Relaxed structures from a DFT study of the reaction Cu* + NbCl5(g) → [1 Nb in Cu's place, with 4 Cl adsorbed]* + CuCl(g) at a top Cu atom (originally bonded to 1 O) on bare Cu2O(111)

They can include metastable forms and reference structures, such as a clean host or a free molecule. Learned potentials proposed many of the starting structures, and made any amorphous part.

A slab (Cl4Cu63NbO32), relaxed in r2SCAN+rVV10 with the first 48 atoms held:
100
Lattice="11.9648 0 0 -5.9824 10.3618 0 0 0 27.5" pbc="T T F"
O 3.5 1.739 6
O 9.482 1.739 6
O 0.509 6.92 6
O 6.491 6.92 6
Cu -1.04 2.603 6.627
Cu 4.942 2.603 6.627
Cu -4.031 7.784 6.627
Cu 1.951 7.784 6.627
Cu 3.378 0.077 6.687
Cu 9.361 0.077 6.687
Cu 2.124 2.662 6.716
Cu 8.107 2.662 6.716
Cu 0.387 5.258 6.687
Cu 6.369 5.258 6.687
Cu -0.867 7.843 6.716
Cu 5.116 7.843 6.716
O 0.505 3.472 7.111
O 6.487 3.472 7.111
O -2.486 8.653 7.111
O 3.496 8.653 7.111
Cu -2.011 4.684 7.224
Cu 3.971 4.684 7.224
Cu -5.002 9.865 7.224
Cu 0.98 9.865 7.224
O -0.15 0.395 8.472
O 5.833 0.395 8.472
O -3.141 5.576 8.472
O 2.841 5.576 8.472
Cu 0.05 3.676 8.914
Cu 6.032 3.676 8.914
Cu -2.941 8.857 8.914
Cu 3.041 8.857 8.914
Cu 1.334 1.229 9.211
Cu 4.325 1.218 9.158
Cu 7.316 1.229 9.211
Cu 10.307 1.218 9.158
Cu -1.658 6.41 9.211
Cu 1.334 6.399 9.158
Cu 4.325 6.41 9.211
Cu 7.316 6.399 9.158
Cu 2.772 3.872 9.252
Cu 8.754 3.872 9.252
Cu -0.219 9.053 9.252
Cu 5.763 9.053 9.252
O 2.842 2.11 9.836
O 8.824 2.11 9.836
O -0.149 7.291 9.836
O 5.833 7.291 9.836
O -0.259 3.871 10.718
O 5.698 3.907 10.735
O -3.241 9.156 10.71
O 2.816 8.811 10.751
Cu -0.307 2.169 11.44
Cu 5.843 2.199 11.445
Cu 1.233 4.718 11.389
Cu 4.217 4.837 11.367
Cu -3.27 7.443 11.439
Cu 1.371 9.791 11.393
Cu 4.247 9.798 11.45
Cu -4.733 9.977 11.45
Cu -1.712 9.978 11.381
Cu 7.183 4.73 11.475
Cu -1.718 4.753 11.452
Cu 3.042 2.285 11.638
Cu 2.787 7.141 11.632
Cu 8.707 2.039 11.668
Cu 5.874 7.213 11.673
Cu -0.246 7.259 11.676
O 5.862 0.411 11.918
O -3.238 5.66 11.97
O 11.683 0.441 12.077
O 2.692 5.368 12.342
O 3.283 2.631 13.437
Cu -1.719 3.159 13.444
O 8.681 2.035 13.495
O 5.998 7.157 13.494
O -0.375 7.259 13.505
Cu 6.964 3.005 13.648
Cu -0.595 5.31 13.627
Cu -4.581 8.342 13.642
Cu 8.775 0.206 13.679
Cu 2.973 0.78 13.658
Cu 8.619 5.12 13.731
Cu 4.374 8.012 13.683
Cu 1.235 8.152 13.673
Cu -1.811 8.389 13.658
Cu 6.076 0.539 13.761
Cu -0.455 0.898 13.861
Nb 2.811 4.419 14.141
O 2.838 8.825 14.138
O -3.219 9.423 14.116
Cu 6.017 5.302 14.257
O 1.035 4.826 14.636
O 4.137 5.476 14.687
Cu 4.736 2.287 14.891
Cu 0.149 3.253 15.039
Cl 7.667 4.497 15.543
Cl 6.226 0.972 15.848
Cl -0.56 1.435 15.916
Cl 3.062 3.107 16.302

A slab (Cl4Cu63NbO32), relaxed in r2SCAN+rVV10 with the first 48 atoms held:
100
Lattice="11.9648 0 0 -5.9824 10.3618 0 0 0 27.5" pbc="T T F"
O 3.5 1.739 6
O 9.482 1.739 6
O 0.509 6.92 6
O 6.491 6.92 6
Cu -1.04 2.603 6.627
Cu 4.942 2.603 6.627
Cu -4.031 7.784 6.627
Cu 1.951 7.784 6.627
Cu 3.378 0.077 6.687
Cu 9.361 0.077 6.687
Cu 2.124 2.662 6.716
Cu 8.107 2.662 6.716
Cu 0.387 5.258 6.687
Cu 6.369 5.258 6.687
Cu -0.867 7.843 6.716
Cu 5.116 7.843 6.716
O 0.505 3.472 7.111
O 6.487 3.472 7.111
O -2.486 8.653 7.111
O 3.496 8.653 7.111
Cu -2.011 4.684 7.224
Cu 3.971 4.684 7.224
Cu -5.002 9.865 7.224
Cu 0.98 9.865 7.224
O -0.15 0.395 8.472
O 5.833 0.395 8.472
O -3.141 5.576 8.472
O 2.841 5.576 8.472
Cu 0.05 3.676 8.914
Cu 6.032 3.676 8.914
Cu -2.941 8.857 8.914
Cu 3.041 8.857 8.914
Cu 1.334 1.229 9.211
Cu 4.325 1.218 9.158
Cu 7.316 1.229 9.211
Cu 10.307 1.218 9.158
Cu -1.658 6.41 9.211
Cu 1.334 6.399 9.158
Cu 4.325 6.41 9.211
Cu 7.316 6.399 9.158
Cu 2.772 3.872 9.252
Cu 8.754 3.872 9.252
Cu -0.219 9.053 9.252
Cu 5.763 9.053 9.252
O 2.842 2.11 9.836
O 8.824 2.11 9.836
O -0.149 7.291 9.836
O 5.833 7.291 9.836
O 5.679 3.827 10.728
O -0.09 3.969 10.716
O -3.391 8.983 10.697
O 2.701 9.01 10.704
Cu 2.749 7.285 11.338
Cu 4.188 9.912 11.332
Cu -0.211 2.257 11.432
Cu 4.222 4.724 11.415
Cu -3.302 7.263 11.383
Cu -1.888 9.825 11.381
Cu 1.201 9.82 11.428
Cu -4.805 9.935 11.411
Cu 5.682 2.147 11.513
Cu 7.186 4.593 11.491
Cu -1.567 4.706 11.581
Cu 1.365 4.76 11.582
Cu 8.754 1.962 11.682
Cu 2.762 2.215 11.694
Cu 5.573 7.121 11.654
Cu -0.409 7.261 11.665
O 5.633 0.329 11.927
O 8.756 5.499 11.928
O 11.629 0.487 11.955
O 2.858 5.681 12.245
O 8.813 1.812 13.51
O 2.613 2.256 13.525
Cu -1.577 3.042 13.519
Cu 0.873 3.064 13.548
O 5.334 6.915 13.458
O -0.588 7.279 13.49
Cu 7.102 2.826 13.602
Cu -2.173 8.186 13.625
Cu 1.051 8.195 13.585
Cu 2.79 10.284 13.566
Cu 2.412 0.426 13.655
Cu 5.659 0.697 13.721
Cu 8.607 5.006 13.695
Cu -0.204 5.261 13.688
Cu 6.76 8.055 13.693
Cu -0.343 0.687 13.805
O 2.899 8.395 13.825
Cu 4.505 2.896 13.858
Cu 6.105 5.097 13.977
O -3.72 9.025 14.023
Nb 3.246 6.278 14.263
O 4.195 4.709 14.441
O 1.548 5.803 14.573
Cu 4.385 9.048 15.04
Cl 5.529 1.526 15.629
Cl 7.746 4.508 15.554
Cl 11.45 0.399 15.896
Cl 4.015 7.198 16.413

A slab (Cl4Cu63NbO32, net moment 2 μB), relaxed in r2SCAN+rVV10 with the first 48 atoms held:
100
Lattice="11.9648 0 0 -5.9824 10.3618 0 0 0 27.5" pbc="T T F"
O 3.5 1.739 6
O 9.482 1.739 6
O 0.509 6.92 6
O 6.491 6.92 6
Cu -1.04 2.603 6.627
Cu 4.942 2.603 6.627
Cu -4.031 7.784 6.627
Cu 1.951 7.784 6.627
Cu 3.378 0.077 6.687
Cu 9.361 0.077 6.687
Cu 2.124 2.662 6.716
Cu 8.107 2.662 6.716
Cu 0.387 5.258 6.687
Cu 6.369 5.258 6.687
Cu -0.867 7.843 6.716
Cu 5.116 7.843 6.716
O 0.505 3.472 7.111
O 6.487 3.472 7.111
O -2.486 8.653 7.111
O 3.496 8.653 7.111
Cu -2.011 4.684 7.224
Cu 3.971 4.684 7.224
Cu -5.002 9.865 7.224
Cu 0.98 9.865 7.224
O -0.15 0.395 8.472
O 5.833 0.395 8.472
O -3.141 5.576 8.472
O 2.841 5.576 8.472
Cu 0.05 3.676 8.914
Cu 6.032 3.676 8.914
Cu -2.941 8.857 8.914
Cu 3.041 8.857 8.914
Cu 1.334 1.229 9.211
Cu 4.325 1.218 9.158
Cu 7.316 1.229 9.211
Cu 10.307 1.218 9.158
Cu -1.658 6.41 9.211
Cu 1.334 6.399 9.158
Cu 4.325 6.41 9.211
Cu 7.316 6.399 9.158
Cu 2.772 3.872 9.252
Cu 8.754 3.872 9.252
Cu -0.219 9.053 9.252
Cu 5.763 9.053 9.252
O 2.842 2.11 9.836
O 8.824 2.11 9.836
O -0.149 7.291 9.836
O 5.833 7.291 9.836
O 5.664 3.822 10.721
O -0.078 3.952 10.716
O -3.383 8.987 10.699
O 2.701 9.021 10.702
Cu 2.752 7.297 11.337
Cu 4.19 9.911 11.338
Cu -0.226 2.235 11.423
Cu 4.226 4.729 11.438
Cu -3.28 7.257 11.362
Cu -1.885 9.836 11.373
Cu 1.203 9.832 11.43
Cu -4.818 9.908 11.403
Cu 5.676 2.147 11.519
Cu 7.174 4.591 11.477
Cu -1.552 4.704 11.58
Cu 1.371 4.774 11.568
Cu 8.769 1.959 11.681
Cu 2.779 2.252 11.694
Cu 5.558 7.118 11.658
Cu -0.4 7.237 11.669
O 5.631 0.329 11.934
O 8.754 5.488 11.891
O 11.638 0.466 11.972
O 2.858 5.698 12.251
O 8.822 1.817 13.51
O 2.622 2.267 13.523
Cu -1.565 3.045 13.527
O 5.325 6.964 13.465
O -0.6 7.253 13.495
Cu 2.409 0.445 13.621
Cu 7.124 2.849 13.607
Cu 0.872 3.059 13.558
Cu -2.169 8.18 13.609
Cu 1.032 8.17 13.604
Cu 2.79 10.29 13.576
Cu 5.686 0.713 13.724
Cu 8.574 5.037 13.668
Cu -0.206 5.227 13.699
Cu 6.764 8.084 13.668
Cu -0.35 0.647 13.828
Cu 4.526 2.914 13.846
O 2.876 8.4 13.822
Cu 6.072 5.088 13.87
O -3.709 9.044 13.975
Nb 3.232 6.286 14.279
O 4.18 4.716 14.436
O 1.545 5.807 14.605
Cu 4.383 9.035 15.034
Cl 7.719 4.587 15.539
Cl 5.551 1.543 15.63
Cl 11.479 0.351 15.923
Cl 4.018 7.191 16.419

A slab (Cl4Cu63NbO32), relaxed in r2SCAN+rVV10 with the first 48 atoms held:
100
Lattice="11.9648 0 0 -5.9824 10.3618 0 0 0 27.5" pbc="T T F"
O 3.5 1.739 6
O 9.482 1.739 6
O 0.509 6.92 6
O 6.491 6.92 6
Cu -1.04 2.603 6.627
Cu 4.942 2.603 6.627
Cu -4.031 7.784 6.627
Cu 1.951 7.784 6.627
Cu 3.378 0.077 6.687
Cu 9.361 0.077 6.687
Cu 2.124 2.662 6.716
Cu 8.107 2.662 6.716
Cu 0.387 5.258 6.687
Cu 6.369 5.258 6.687
Cu -0.867 7.843 6.716
Cu 5.116 7.843 6.716
O 0.505 3.472 7.111
O 6.487 3.472 7.111
O -2.486 8.653 7.111
O 3.496 8.653 7.111
Cu -2.011 4.684 7.224
Cu 3.971 4.684 7.224
Cu -5.002 9.865 7.224
Cu 0.98 9.865 7.224
O -0.15 0.395 8.472
O 5.833 0.395 8.472
O -3.141 5.576 8.472
O 2.841 5.576 8.472
Cu 0.05 3.676 8.914
Cu 6.032 3.676 8.914
Cu -2.941 8.857 8.914
Cu 3.041 8.857 8.914
Cu 1.334 1.229 9.211
Cu 4.325 1.218 9.158
Cu 7.316 1.229 9.211
Cu 10.307 1.218 9.158
Cu -1.658 6.41 9.211
Cu 1.334 6.399 9.158
Cu 4.325 6.41 9.211
Cu 7.316 6.399 9.158
Cu 2.772 3.872 9.252
Cu 8.754 3.872 9.252
Cu -0.219 9.053 9.252
Cu 5.763 9.053 9.252
O 2.842 2.11 9.836
O 8.824 2.11 9.836
O -0.149 7.291 9.836
O 5.833 7.291 9.836
O 5.681 3.826 10.727
O -0.088 3.971 10.716
O -3.394 8.981 10.696
O 2.703 9.013 10.704
Cu 2.751 7.286 11.337
Cu 4.189 9.914 11.334
Cu -0.211 2.259 11.432
Cu 4.225 4.72 11.42
Cu -3.303 7.261 11.385
Cu -1.891 9.821 11.379
Cu 1.202 9.821 11.427
Cu -4.806 9.934 11.412
Cu 5.681 2.145 11.512
Cu 7.187 4.593 11.491
Cu -1.565 4.709 11.581
Cu 1.368 4.763 11.583
Cu 8.754 1.966 11.682
Cu 2.766 2.217 11.693
Cu 5.571 7.124 11.654
Cu -0.406 7.26 11.665
O 5.631 0.326 11.924
O 8.757 5.497 11.931
O 11.63 0.49 11.957
O 2.862 5.684 12.246
O 8.814 1.82 13.511
O 2.614 2.258 13.525
Cu -1.575 3.045 13.519
Cu 0.874 3.066 13.547
O 5.333 6.919 13.458
O -0.587 7.281 13.49
Cu 7.097 2.824 13.609
Cu -2.171 8.189 13.624
Cu 1.05 8.199 13.588
Cu 2.792 10.292 13.565
Cu 2.414 0.428 13.654
Cu 5.656 0.701 13.716
Cu 8.597 5.007 13.697
Cu -0.199 5.263 13.687
Cu 6.761 8.057 13.691
Cu -0.345 0.688 13.809
Cu 4.505 2.907 13.844
O 2.898 8.403 13.827
Cu 6.101 5.095 13.973
O -3.718 9.027 14.021
Nb 3.248 6.284 14.264
O 4.196 4.715 14.449
O 1.549 5.812 14.573
Cu 4.374 9.06 15.047
Cl 5.546 1.536 15.622
Cl 7.747 4.517 15.561
Cl 11.448 0.405 15.9
Cl 4.02 7.203 16.413

A slab (Cl4Cu63NbO32, net moment 2 μB), relaxed in r2SCAN+rVV10 with the first 48 atoms held:
100
Lattice="11.9648 0 0 -5.9824 10.3618 0 0 0 27.5" pbc="T T F"
O 3.5 1.739 6
O 9.482 1.739 6
O 0.509 6.92 6
O 6.491 6.92 6
Cu -1.04 2.603 6.627
Cu 4.942 2.603 6.627
Cu -4.031 7.784 6.627
Cu 1.951 7.784 6.627
Cu 3.378 0.077 6.687
Cu 9.361 0.077 6.687
Cu 2.124 2.662 6.716
Cu 8.107 2.662 6.716
Cu 0.387 5.258 6.687
Cu 6.369 5.258 6.687
Cu -0.867 7.843 6.716
Cu 5.116 7.843 6.716
O 0.505 3.472 7.111
O 6.487 3.472 7.111
O -2.486 8.653 7.111
O 3.496 8.653 7.111
Cu -2.011 4.684 7.224
Cu 3.971 4.684 7.224
Cu -5.002 9.865 7.224
Cu 0.98 9.865 7.224
O -0.15 0.395 8.472
O 5.833 0.395 8.472
O -3.141 5.576 8.472
O 2.841 5.576 8.472
Cu 0.05 3.676 8.914
Cu 6.032 3.676 8.914
Cu -2.941 8.857 8.914
Cu 3.041 8.857 8.914
Cu 1.334 1.229 9.211
Cu 4.325 1.218 9.158
Cu 7.316 1.229 9.211
Cu 10.307 1.218 9.158
Cu -1.658 6.41 9.211
Cu 1.334 6.399 9.158
Cu 4.325 6.41 9.211
Cu 7.316 6.399 9.158
Cu 2.772 3.872 9.252
Cu 8.754 3.872 9.252
Cu -0.219 9.053 9.252
Cu 5.763 9.053 9.252
O 2.842 2.11 9.836
O 8.824 2.11 9.836
O -0.149 7.291 9.836
O 5.833 7.291 9.836
O 5.664 3.822 10.721
O -0.076 3.951 10.716
O -3.384 8.986 10.699
O 2.701 9.023 10.702
Cu 2.752 7.298 11.336
Cu 4.19 9.911 11.339
Cu -0.225 2.234 11.423
Cu 4.227 4.729 11.438
Cu -3.281 7.257 11.362
Cu -1.885 9.836 11.372
Cu 1.203 9.832 11.431
Cu -4.817 9.908 11.403
Cu 5.676 2.146 11.518
Cu 7.174 4.59 11.478
Cu -1.551 4.704 11.579
Cu 1.371 4.775 11.568
Cu 8.77 1.96 11.681
Cu 2.78 2.252 11.694
Cu 5.558 7.118 11.658
Cu -0.399 7.236 11.669
O 5.631 0.328 11.935
O 8.755 5.487 11.889
O 11.638 0.466 11.973
O 2.858 5.699 12.25
O 8.824 1.819 13.51
O 2.624 2.267 13.523
Cu -1.563 3.046 13.527
O 5.326 6.964 13.465
O -0.599 7.253 13.495
Cu 2.411 0.446 13.621
Cu 7.126 2.849 13.609
Cu 0.874 3.059 13.559
Cu -2.168 8.18 13.608
Cu 1.033 8.17 13.604
Cu 2.792 10.291 13.577
Cu 5.69 0.714 13.724
Cu 8.577 5.039 13.667
Cu -0.205 5.228 13.698
Cu 6.765 8.084 13.667
Cu -0.348 0.648 13.83
Cu 4.528 2.916 13.841
O 2.876 8.401 13.822
Cu 6.075 5.089 13.873
O -3.708 9.045 13.974
Nb 3.233 6.287 14.278
O 4.182 4.717 14.435
O 1.546 5.807 14.605
Cu 4.383 9.036 15.036
Cl 7.722 4.598 15.54
Cl 5.568 1.553 15.627
Cl 11.48 0.351 15.925
Cl 4.019 7.19 16.419

A slab (Cl4Cu63NbO32), relaxed in r2SCAN+rVV10 with the first 48 atoms held:
100
Lattice="11.9648 0 0 -5.9824 10.3618 0 0 0 27.5" pbc="T T F"
O 3.5 1.739 6
O 9.482 1.739 6
O 0.509 6.92 6
O 6.491 6.92 6
Cu -1.04 2.603 6.627
Cu 4.942 2.603 6.627
Cu -4.031 7.784 6.627
Cu 1.951 7.784 6.627
Cu 3.378 0.077 6.687
Cu 9.361 0.077 6.687
Cu 2.124 2.662 6.716
Cu 8.107 2.662 6.716
Cu 0.387 5.258 6.687
Cu 6.369 5.258 6.687
Cu -0.867 7.843 6.716
Cu 5.116 7.843 6.716
O 0.505 3.472 7.111
O 6.487 3.472 7.111
O -2.486 8.653 7.111
O 3.496 8.653 7.111
Cu -2.011 4.684 7.224
Cu 3.971 4.684 7.224
Cu -5.002 9.865 7.224
Cu 0.98 9.865 7.224
O -0.15 0.395 8.472
O 5.833 0.395 8.472
O -3.141 5.576 8.472
O 2.841 5.576 8.472
Cu 0.05 3.676 8.914
Cu 6.032 3.676 8.914
Cu -2.941 8.857 8.914
Cu 3.041 8.857 8.914
Cu 1.334 1.229 9.211
Cu 4.325 1.218 9.158
Cu 7.316 1.229 9.211
Cu 10.307 1.218 9.158
Cu -1.658 6.41 9.211
Cu 1.334 6.399 9.158
Cu 4.325 6.41 9.211
Cu 7.316 6.399 9.158
Cu 2.772 3.872 9.252
Cu 8.754 3.872 9.252
Cu -0.219 9.053 9.252
Cu 5.763 9.053 9.252
O 2.842 2.11 9.836
O 8.824 2.11 9.836
O -0.149 7.291 9.836
O 5.833 7.291 9.836
O 5.72 3.82 10.748
O -0.088 3.905 10.747
O -3.355 9.007 10.7
O 2.646 9.007 10.693
Cu 2.703 7.273 11.313
Cu 4.159 9.88 11.301
Cu 5.665 2.097 11.393
Cu -0.164 2.154 11.364
Cu -1.608 4.717 11.419
Cu 4.229 4.703 11.395
Cu 7.229 4.695 11.362
Cu -3.271 7.297 11.407
Cu -4.814 9.909 11.377
Cu -1.87 9.871 11.383
Cu 1.42 4.692 11.539
Cu 1.179 9.844 11.474
Cu 8.665 1.876 11.671
Cu 2.695 2.157 11.724
Cu 5.665 7.072 11.657
Cu -0.398 7.32 11.668
O -3.187 5.533 11.945
O 5.624 0.36 12.007
O 11.609 0.406 11.958
O 2.868 5.676 12.231
Cu 2.503 0.653 13.54
O 8.703 1.643 13.506
Cu 1.186 2.746 13.505
O 5.487 6.894 13.468
O -0.576 7.398 13.509
Cu 1.158 8.1 13.591
Cu -2.15 8.356 13.619
Cu 2.886 10.142 13.579
Cu 5.072 0.808 13.733
Cu 10.204 2.743 13.679
Cu 8.636 4.94 13.689
Cu 6.87 8.109 13.68
Cu -0.202 0.459 13.826
Cu 3.592 2.875 13.792
Cu -0.377 5.529 13.757
O 3.01 8.295 13.826
O -0.296 3.733 14.01
O -3.692 9.217 13.988
Cu 6.2 5.242 14.214
Nb 3.332 6.21 14.221
O 4.264 4.568 14.306
Cu 7.185 1.871 14.59
O 1.68 5.913 14.73
Cu 4.549 8.899 15.037
Cl 7.72 4.237 15.485
Cl 5.375 1.499 15.738
Cl 11.58 0.25 15.938
Cl 4.314 7.003 16.359

A slab (Cl4Cu63NbO32, net moment 2 μB), relaxed in r2SCAN+rVV10 with the first 48 atoms held:
100
Lattice="11.9648 0 0 -5.9824 10.3618 0 0 0 27.5" pbc="T T F"
O 3.5 1.739 6
O 9.482 1.739 6
O 0.509 6.92 6
O 6.491 6.92 6
Cu -1.04 2.603 6.627
Cu 4.942 2.603 6.627
Cu -4.031 7.784 6.627
Cu 1.951 7.784 6.627
Cu 3.378 0.077 6.687
Cu 9.361 0.077 6.687
Cu 2.124 2.662 6.716
Cu 8.107 2.662 6.716
Cu 0.387 5.258 6.687
Cu 6.369 5.258 6.687
Cu -0.867 7.843 6.716
Cu 5.116 7.843 6.716
O 0.505 3.472 7.111
O 6.487 3.472 7.111
O -2.486 8.653 7.111
O 3.496 8.653 7.111
Cu -2.011 4.684 7.224
Cu 3.971 4.684 7.224
Cu -5.002 9.865 7.224
Cu 0.98 9.865 7.224
O -0.15 0.395 8.472
O 5.833 0.395 8.472
O -3.141 5.576 8.472
O 2.841 5.576 8.472
Cu 0.05 3.676 8.914
Cu 6.032 3.676 8.914
Cu -2.941 8.857 8.914
Cu 3.041 8.857 8.914
Cu 1.334 1.229 9.211
Cu 4.325 1.218 9.158
Cu 7.316 1.229 9.211
Cu 10.307 1.218 9.158
Cu -1.658 6.41 9.211
Cu 1.334 6.399 9.158
Cu 4.325 6.41 9.211
Cu 7.316 6.399 9.158
Cu 2.772 3.872 9.252
Cu 8.754 3.872 9.252
Cu -0.219 9.053 9.252
Cu 5.763 9.053 9.252
O 2.842 2.11 9.836
O 8.824 2.11 9.836
O -0.149 7.291 9.836
O 5.833 7.291 9.836
O 5.716 3.823 10.748
O -0.082 3.914 10.748
O -3.349 9 10.704
O 2.653 9.007 10.696
Cu 2.704 7.277 11.329
Cu 4.165 9.883 11.306
Cu 5.676 2.097 11.386
Cu -0.155 2.164 11.367
Cu -1.608 4.721 11.417
Cu 4.227 4.706 11.398
Cu 7.229 4.691 11.36
Cu -3.267 7.287 11.404
Cu -4.794 9.922 11.378
Cu -1.852 9.865 11.361
Cu 1.424 4.702 11.547
Cu 1.185 9.832 11.487
Cu 8.685 1.867 11.669
Cu 2.688 2.168 11.722
Cu 5.688 7.062 11.655
Cu -0.384 7.33 11.671
O 5.632 0.361 12.004
O 11.621 0.41 11.95
O 8.774 5.523 11.954
O 2.874 5.681 12.246
Cu 2.518 0.658 13.538
O 8.745 1.64 13.503
Cu 1.196 2.767 13.512
O 5.536 6.887 13.465
O -0.545 7.406 13.516
Cu 1.191 8.113 13.58
Cu -2.119 8.364 13.631
Cu 2.915 10.135 13.593
Cu 5.094 0.812 13.733
Cu 10.234 2.753 13.682
Cu 8.645 4.932 13.695
Cu -0.37 5.536 13.741
Cu 6.902 8.117 13.675
Cu -0.171 0.473 13.813
Cu 3.606 2.882 13.781
O 3.049 8.288 13.841
O -0.281 3.751 14.049
O -3.663 9.223 13.997
Cu 6.21 5.223 14.229
Nb 3.362 6.218 14.233
O 4.299 4.568 14.305
Cu 7.224 1.84 14.583
O 1.73 5.916 14.774
Cu 4.601 8.902 15.042
Cl 7.759 4.256 15.511
Cl 5.413 1.505 15.735
Cl 11.618 0.27 15.927
Cl 4.394 7 16.356

A slab (Cl4Cu63NbO32), relaxed in r2SCAN+rVV10 with the first 48 atoms held:
100
Lattice="11.9648 0 0 -5.9824 10.3618 0 0 0 27.5" pbc="T T F"
O 3.5 1.739 6
O 9.482 1.739 6
O 0.509 6.92 6
O 6.491 6.92 6
Cu -1.04 2.603 6.627
Cu 4.942 2.603 6.627
Cu -4.031 7.784 6.627
Cu 1.951 7.784 6.627
Cu 3.378 0.077 6.687
Cu 9.361 0.077 6.687
Cu 2.124 2.662 6.716
Cu 8.107 2.662 6.716
Cu 0.387 5.258 6.687
Cu 6.369 5.258 6.687
Cu -0.867 7.843 6.716
Cu 5.116 7.843 6.716
O 0.505 3.472 7.111
O 6.487 3.472 7.111
O -2.486 8.653 7.111
O 3.496 8.653 7.111
Cu -2.011 4.684 7.224
Cu 3.971 4.684 7.224
Cu -5.002 9.865 7.224
Cu 0.98 9.865 7.224
O -0.15 0.395 8.472
O 5.833 0.395 8.472
O -3.141 5.576 8.472
O 2.841 5.576 8.472
Cu 0.05 3.676 8.914
Cu 6.032 3.676 8.914
Cu -2.941 8.857 8.914
Cu 3.041 8.857 8.914
Cu 1.334 1.229 9.211
Cu 4.325 1.218 9.158
Cu 7.316 1.229 9.211
Cu 10.307 1.218 9.158
Cu -1.658 6.41 9.211
Cu 1.334 6.399 9.158
Cu 4.325 6.41 9.211
Cu 7.316 6.399 9.158
Cu 2.772 3.872 9.252
Cu 8.754 3.872 9.252
Cu -0.219 9.053 9.252
Cu 5.763 9.053 9.252
O 2.842 2.11 9.836
O 8.824 2.11 9.836
O -0.149 7.291 9.836
O 5.833 7.291 9.836
O 5.635 3.837 10.733
O -0.114 3.945 10.727
O -3.303 8.984 10.719
O 2.751 8.994 10.726
Cu -1.673 4.718 11.343
Cu -0.146 2.223 11.407
Cu 7.135 4.703 11.369
Cu -3.309 7.264 11.421
Cu 2.799 7.267 11.368
Cu -4.76 9.9 11.371
Cu -1.813 9.854 11.367
Cu 4.25 9.872 11.382
Cu 5.673 2.15 11.509
Cu 1.369 4.781 11.489
Cu 4.215 4.767 11.491
Cu 1.241 9.792 11.461
Cu 8.535 1.783 11.64
Cu -0.472 7.343 11.65
Cu 2.723 2.294 11.679
Cu 5.967 7.111 11.693
O 8.723 5.478 11.928
O 5.688 0.338 11.969
O -0.249 0.468 11.96
O 2.79 5.672 12.286
Cu 4.656 8.118 13.379
O 8.394 1.469 13.455
O 2.6 2.369 13.507
O -0.705 7.453 13.487
Cu 7.042 8.087 13.536
Cu 9.812 2.647 13.625
Cu 1.025 8.1 13.581
Cu 0.954 3.224 13.683
Cu 8.278 5.119 13.686
Cu -0.765 5.605 13.669
Cu 5.869 5.968 13.743
Cu 11.383 0.163 13.759
Cu 2.388 0.58 13.767
Cu 5.554 0.717 13.756
O -0.792 3.798 13.761
Cu -2.231 8.41 13.778
Cu 2.803 9.981 13.847
Cu 4.5 2.956 13.865
O 2.813 7.995 14.02
Cu 7.122 2.801 14.16
O 4.406 4.83 14.309
O -3.723 9.242 14.305
Nb 2.984 6.011 14.535
O 1.492 5.063 14.643
Cl 7.352 4.665 15.523
Cl 5.43 1.572 15.663
Cl 4.545 10.309 15.658
Cl 3.407 6.605 16.739

A slab (Cl4Cu63NbO32), relaxed in r2SCAN+rVV10 with the first 48 atoms held:
100
Lattice="11.9648 0 0 -5.9824 10.3618 0 0 0 27.5" pbc="T T F"
O 3.5 1.739 6
O 9.482 1.739 6
O 0.509 6.92 6
O 6.491 6.92 6
Cu -1.04 2.603 6.627
Cu 4.942 2.603 6.627
Cu -4.031 7.784 6.627
Cu 1.951 7.784 6.627
Cu 3.378 0.077 6.687
Cu 9.361 0.077 6.687
Cu 2.124 2.662 6.716
Cu 8.107 2.662 6.716
Cu 0.387 5.258 6.687
Cu 6.369 5.258 6.687
Cu -0.867 7.843 6.716
Cu 5.116 7.843 6.716
O 0.505 3.472 7.111
O 6.487 3.472 7.111
O -2.486 8.653 7.111
O 3.496 8.653 7.111
Cu -2.011 4.684 7.224
Cu 3.971 4.684 7.224
Cu -5.002 9.865 7.224
Cu 0.98 9.865 7.224
O -0.15 0.395 8.472
O 5.833 0.395 8.472
O -3.141 5.576 8.472
O 2.841 5.576 8.472
Cu 0.05 3.676 8.914
Cu 6.032 3.676 8.914
Cu -2.941 8.857 8.914
Cu 3.041 8.857 8.914
Cu 1.334 1.229 9.211
Cu 4.325 1.218 9.158
Cu 7.316 1.229 9.211
Cu 10.307 1.218 9.158
Cu -1.658 6.41 9.211
Cu 1.334 6.399 9.158
Cu 4.325 6.41 9.211
Cu 7.316 6.399 9.158
Cu 2.772 3.872 9.252
Cu 8.754 3.872 9.252
Cu -0.219 9.053 9.252
Cu 5.763 9.053 9.252
O 2.842 2.11 9.836
O 8.824 2.11 9.836
O -0.149 7.291 9.836
O 5.833 7.291 9.836
O 5.635 3.826 10.735
O -0.121 3.94 10.734
O -3.305 8.985 10.718
O 2.765 8.993 10.729
Cu -1.679 4.724 11.338
Cu -0.148 2.229 11.431
Cu 7.133 4.698 11.366
Cu -3.31 7.263 11.419
Cu 2.808 7.266 11.37
Cu -1.811 9.846 11.366
Cu -4.753 9.906 11.379
Cu 4.263 9.868 11.394
Cu 5.681 2.139 11.511
Cu 1.359 4.786 11.488
Cu 4.216 4.766 11.481
Cu 1.251 9.781 11.462
Cu 8.543 1.776 11.638
Cu -0.475 7.32 11.65
Cu 2.729 2.279 11.68
Cu 5.959 7.123 11.693
O 8.717 5.479 11.93
O 5.696 0.325 11.964
O -0.242 0.473 11.976
O 2.79 5.665 12.278
O 8.409 1.447 13.449
Cu 4.663 8.114 13.399
O 2.598 2.365 13.507
O -0.698 7.414 13.487
Cu 7.05 8.075 13.539
Cu 9.836 2.614 13.636
Cu 1.031 8.07 13.579
Cu 0.951 3.217 13.708
Cu 8.271 5.107 13.684
Cu -0.763 5.569 13.687
Cu 5.872 5.961 13.731
Cu 11.385 0.163 13.772
Cu 2.404 0.57 13.769
Cu 5.557 0.678 13.755
Cu -2.216 8.386 13.773
Cu 2.804 9.955 13.849
Cu 4.512 2.914 13.891
O -0.791 3.772 13.887
O 2.816 7.967 14.033
Cu 7.13 2.769 14.142
O 4.422 4.801 14.279
O -3.704 9.227 14.296
Nb 3.005 5.981 14.525
O 1.522 5.013 14.631
Cl 7.351 4.621 15.515
Cl 5.42 1.525 15.666
Cl 4.554 10.275 15.669
Cl 3.438 6.551 16.732
